First-principles data

Task: estimate the ωB97M-V//ωB97X-D3(BJ) result for the gas-phase dissociation SiH2Et⁺ → SiHEt + H⁺ (remark: not checked against measurements).
Answer: dissociation energy at 0 K 9.28 eV

Q: What does ωB97M-V//ωB97X-D3(BJ) give for the gas-phase dissociation SiH(NHtBu)⁺ → SiH + NHtBu⁺ (rearranged) (remark: not checked against measurements)?
A: The dissociation energy at 0 K is 1.32 eV.

Q: What does ωB97M-V//ωB97X-D3(BJ) give for formation of the O⁺ fragment ion from gaseous PtOBr⁺ by neutral loss of PtBr (remark: not checked against measurements)?
A: The dissociation energy at 0 K is 7.10 eV.

Q: What does ωB97M-V//ωB97X-D3(BJ) give for the gas-phase dissociation GaMe(AsH3)⁺ → Ga(AsH3)⁺ + CH3 (remark: not checked against measurements)?
A: The dissociation energy at 0 K is 0.90 eV.